Calculated properties

GaInZnO4 in #160, Mn-for-Zn substitution, modeled as ordered, net defect charge +3 e, N↑ − N↓ = 2 by HSE06 (partly with r²SCAN force constants) + T-matrix (remark: not checked against measurements; the defect's scattering is probably a little low; a charged defect's resonance can depend on the cell's size; leaves out scattering by the defect's spin or reorientation; the real, disordered material conducts heat much less well) → lowest resonant phonon-scattering frequency, sharp or broad, from the scattering phase shifts 2.0 THz
gas-phase oxidative addition IrCp + HI → IrHCpI by collision theory for hard spheres 5 Å across (remark: not checked against measurements; no saddle was found, and the real rate may be far lower; needs a change of spin, so may be far slower; may be far slower at low pressure) → upper-bound log10 k_inf (singlet pathway, T = 100 °C, k_inf in cm3 molecule-1 s-1) -9.6, upper-bound log10 k_inf (singlet pathway, T = 200 °C, k_inf in cm3 molecule-1 s-1) -9.6, upper-bound log10 k_inf (singlet pathway, T = 300 °C, k_inf in cm3 molecule-1 s-1) -9.5, upper-bound log10 k_inf (singlet pathway, T = 400 °C, k_inf in cm3 molecule-1 s-1) -9.5
vapor-phase conversion of CrO2Cl2 and CH3 into CrO2Cl and CH3Cl by an abstraction mechanism by r²SCAN-D4//ωB97X-D3(BJ) (remark: the same calculation in ωB97M-V missed its lab check on activation energies; the saddle lies below the separated products) → enthalpic barrier at 298 K from infinitely separated reactants along the doublet reaction path -12.3 kJ mol⁻¹
a shorted capacitor of monoclinic (P21/c) HfO2 (001) between O-ended RuO2(100) electrodes, 8 cation planes thick, clamped to the polar phase's lattice, twofold axis a along the polar phase's long axis, rutile RuO2 strained to fit the film, single domain by LDA on r²SCAN+rVV10 geometries (remark: not checked against measurements; an electrode reconstructed; an interface reacted; an energy is sensitive to spin; an electrode reconstructed in the reference capacitor) → energy relative to the same capacitor with the film in the polar phase 4 meV per formula unit, contribution of both interfaces and the field to the energy difference from the polar capacitor 0.49 J m⁻²
the reaction Ti(N(CH3)2)2Cl2(g) + 4 Si2H6(g) → TiSi2(s) + 2 CH3NCH2(g) + 2 SiH3Cl(g) + 2 H2(g) + 4 SiH4(g) by optB88-vdW//rev-vdW-DF2 (remark: this method missed its lab check, putting depositions too far uphill) → reaction energy without zero-point or thermal corrections 2.57 eV, ΔG_rxn (200 °C, each gas at 1 bar) -0.60 eV, ΔG_rxn (300 °C, each gas at 1 bar) -1.15 eV, ΔG_rxn (400 °C, each gas at 1 bar) -1.71 eV
clean GaAs(111)B-2×2, reaction H2S(g) → SH* + H* (dissociative adsorption) at two atoms of one trimer (bare As and bare As), 1.66 nm² cell by HSE06-D3(BJ)//r²SCAN+rVV10 (remark: r2SCAN+rVV10 missed its lab check on barriers) → barrier height referenced to the adsorbed state 1.83 eV, TS energy vs. separated reactants 1.50 eV, ΔE‡_overall, largest rise from any state to a subsequent one 1.83 eV
Co(CO)3(NO)* → Co(CO)2(NO)* + CO* step on a mixed Co/Si-terminated CoSi(100) slab carrying 5.1 co-adsorbed CH3 per nm², periodic surface cell of 1.17 square nanometres by r²SCAN+rVV10//rev-vdW-DF2 (remark: the same calculation in rev-vdW-DF2 missed its lab check on clean surfaces' barriers; the barrier may be too high, as the path starts above the reactants' lowest state; the layer rearranges into a higher form than its reference, and a lower one may exist; any barrier to entering the layer is left out; the slab's lower magnetic state isn't used) → transition-state energy referenced to the vapour-phase reactant -1.41 eV
cubic Y2O3 in Ia-3, Sb on Y's site, on the Y site with 6 O neighbours at a mean 2.28 Å, net spin 0 μB at charge -2 and 1 μB at charge -3 by r²SCAN (remark: it has rearranged away from the named sites; one charge is never the lowest (negative U); one charge would lose its carrier to a band; the host also self-traps holes; such energies were too low in their lab check) → E_em^vert (h⁺ capture, initial q = -3) 2.81 eV
amorphous oxide of In and Zn in the atomic ratio 1:2, O atom (of a hydroxyl; neighbours Zn at 2.07 Å (which has 4 O), Zn at 2.09 Å (4 O), Zn at 2.20 Å (4 O); H at 0.976 Å; 0.98 Å from the defect) at interstitial H (charge -1; as a hydroxyl; nearest metals Zn at 2.5 Å, Zn at 2.6 Å, Zn at 2.6 Å, In at 2.7 Å and In at 2.7 Å) by r²SCAN ΔSCF (remark: a learned potential made the glass; it may ionize in a larger cell; metals trap two of the electrons, and in HSE06 such forms are almost never as stable as charge +1; includes a lasting rearrangement of the glass; without the cell's charged background, about 0.2 eV higher per unit of positive charge) → XPS chemical shift ΔE_b of the O 1s level relative to its mean in the defect-free film 1.46 eV
amorphous In-Ga-Zn oxide (In:Ga:Zn = 1:3:6), Ga atom (bonded to 4 O; 3.49 Å from the defect) at an O vacancy holding one H (charge +1; as H on metal; the missing O was bonded to 2 Ga and 2 Zn; nearest metals Zn at 1.8 Å, Ga at 1.9 Å, Ga at 2.4 Å, Zn at 2.4 Å and Ga at 3.5 Å) by HSE06 on r²SCAN geometries (remark: such values missed their lab check; a learned potential made the glass) → NQCC C_Q for Ga-71 -19.7 MHz
baddeleyite (ZrO2), Mo-for-Zr substitution, net charge 0, spin quantum number 1, approx. C1 local symmetry by r²SCAN on HSE06 geometries → total spin population on the Mo atoms 1.59 electrons, total spin population on the O atoms 0.34 electrons, total spin population on the Zr atoms 0.06 electrons
amorphous oxide of In and Zn in the atomic ratio 1:3, O atom (bonded to 4 Zn; 3.32 Å from the defect) at an O vacancy holding one H (charge +1; as H on metal; the missing O was bonded to 4 Zn; nearest metals Zn at 1.9 Å, Zn at 2.0 Å, Zn at 2.1 Å, Zn at 2.7 Å and Zn at 3.4 Å) by LAK on r²SCAN geometries (remark: such values missed their lab check; a learned potential made the glass) → C_Q(¹⁷O) -2.25 MHz
gaseous GaH(OMe)2, name: hydridodimethoxogallium by binary-encounter-Bethe (BEB) theory on Hartree-Fock orbitals with an ωB97M-V threshold (remark: this method missed its lab check) → total electron-impact ionization cross section at the peak 11.6 Å²
beta-Ga2O3 in C2/m, Sn on Ga's site next to a vacancy of O, on the Ga site with 4 O neighbours at a mean 1.84 Å and the O site with 3 Ga neighbours at a mean 1.91 Å, net spin 1 μB at charge +2 and 0 μB at charge +1, in a metastable form at charge +2 by r²SCAN (remark: one charge is never the lowest (negative U); the pair isn't bound at some charges; such barriers missed their lab check, and real ones can be far lower) → classical e⁻ capture barrier (CCD curve crossing, q_initial = +2) 0.85 eV, Marcus barrier height for electron trapping at the defect with charge +2 1.00 eV
β-Si3N4(0001) with 6.0 NH2/nm² and 6.0 NH/nm², band of the bend of CH bonded to two C (the 3rd highest in wavenumber of 9 such; 2 modes per cell) at the reacting site after the step N-H* + SiPh(OMe)3 → N-SiPh(OMe)2* + MeOH, slab model with a cell area of 1.5 nm² by rev-vdW-DF2 (remark: not checked against measurements; the product may have lower forms) → per-cell infrared absorption intensity for light polarized normal to the surface 0.9 km/mol
(CH3)3CN ligand loss, Mo((CH3)3CN)2(N(CH3)2)2* → Mo((CH3)3CN)(N(CH3)2)2* + (CH3)3CN*, on the (110) surface of molybdenum carrying 4.6 preadsorbed CO per nm², periodic surface cell of 1.75 square nanometres by harmonic transition-state theory on optB88-vdW//rev-vdW-DF2 (remark: the same calculation in rev-vdW-DF2 missed its lab check on clean surfaces' barriers; any barrier to entering the layer is left out; may be too fast, as any rise to the separated fragments isn't counted) → log10 γ (reaction probability per gas-phase collision with the surface, no blocking by the layer, 300 °C) 0.0
ordered Hf0.5Zr0.5O2 in #7, Si-for-Hf substitution next to a W-for-Hf substitution, polar orthorhombic phase, Hf and Zr in alternate (001) planes, charge -1, spin 3/2, about C1 symmetry, nucleus: W with 6 O at 2.06 to 2.18 Å, part of the defect and with the most spin by PBEsol on HSE06 geometries (remark: transition-metal guests' couplings missed their lab check; the orbital term is left out, and may be large; the isotropic part lacks core polarization) → anisotropic ¹⁸³W hyperfine coupling constant b (A∥ = a + 2b) 2.87 MHz
TaB2 in #191, Cd diffusing by the vacancy mechanism, occupying the Ta lattice site, associated with a missing Ta atom by RPBE on r²SCAN geometries (remark: not checked against measurements; a structure wasn't relaxed in its final electronic state) → binding energy of the solute–vacancy pair (positive values mean binding) 0.04 eV
luzonite Ga3AlAs4 in P-43m, Bi on Al's site, an ordered alloy by HSE → shortest Bi–As bond length, q = +2 2.66 Å, Bi off-site displacement, q = +2 0.00 Å, shortest Bi–As bond length, q = +1 2.72 Å, Bi off-site displacement, q = +1 0.01 Å
Y2Si2O7 in non-crystalline form, reaction Si-O + NH3 → Si-NH2 + H-O of one molecule with one Si-O bond, for one representative 1.67 Å Si–O bond, attacked Si coordinated by 4 O, leaving O by 2 Si, Si–O–Si angle 123° by r²SCAN+rVV10 (remark: this method missed its lab check on reaction energies; a learned potential made the glass; other bonds change too; the search is unsure in glasses with a metal) → ΔG_rxn (25 °C, each gas at 1 bar) 1.85 eV, ΔG_rxn (400 °C, each gas at 1 bar) 2.52 eV, ΔG_rxn (900 °C, each gas at 1 bar) 3.37 eV
Si vacancy with added 2 H near the interface of HfO2 on Si(001), top interface HfO2/Si(001), no. 1, 3.1 Å on the Si side by TASK (remark: one site in one model; one charge is only metastable; the same calculation in HSE06 missed its lab check) → ε(+1/0) − E_VBM, Si -0.32 eV, ε(-1/-2) − E_VBM, Si 1.44 eV
ordered In0.5Ga0.5As, As recoil, CuAu-ordered ZB, first shell 2 Ga and 2 In, 144 atoms per supercell, 0 K, recoil direction [-1 0.89 0.53], 12° off the closest bond, b = 0.5 Å from the Ga atom 2.4 Å downstream by r²SCAN molecular dynamics (remark: not checked against measurements) → stored energy E_stored of the relaxed displacement damage from a primary knock-on atom of 10.9 eV 4.66 eV, stored energy E_stored of the relaxed displacement damage from a primary knock-on atom of 11.9 eV 4.65 eV
short-circuited TiN(111)/Al0.67Sc0.33N(0001)/TiN(111) capacitor with a wurtzite film and Ti-terminated electrodes, 8 cation planes thick, ordered alloy with zigzag chains of the rarer cation, rock-salt TiN strained to fit the film, abrupt single-domain model, polarized from bottom to top, with one added H atom in the layer of cation plane 5 from the bottom, one per 55 Å², neutral cell, planes counted from the interface that the polarization points away from by r²SCAN+rVV10 (remark: not checked against measurements; the electrode is strained by up to 5.6%) → local density of states at the Fermi energy in cation plane 1 0.047 per eV per cation, local density of states at the Fermi energy in cation plane 2 0.0096 per eV per cation, local density of states at the Fermi energy in cation plane 3 0.0013 per eV per cation, local density of states at the Fermi energy in cation plane 4 0.00039 per eV per cation, local density of states at the Fermi energy in cation plane 5 0.00021 per eV per cation, local density of states at the Fermi energy in cation plane 6 0.00083 per eV per cation
amorphous In-Ga-Zn oxide (In:Ga:Zn = 2:3:1), O atom (bonded to 1 In, 1 Ga and 1 Zn at 1.82 to 2.07 Å), defect-free, quenched sample 4 by HSE06 on r²SCAN geometries (remark: such values missed their lab check; a learned potential made the glass; the sign means little, as η is near 1) → C_Q(¹⁷O) -5.70 MHz